Q: What does DFT (PBEsol) give for aluminum ruthenium nitride (AlRuN₂) (R3̄m, no. 166)?
A: The DOS within ~0.2 eV of EF is 0.606 states/eV per atom and the average Fermi velocity is 2.895 10⁵ m/s.

Experimentally, LiBiO3 (Pccn) has an optical gap of 1.7 eV (diffuse reflectance).
Task: estimate the GW (G0W0@PBE) result for lithium bismuth oxide (LiBiO₃) (R3̄c, no. 167).
Answer: calculated minimum direct band gap 1.257 eV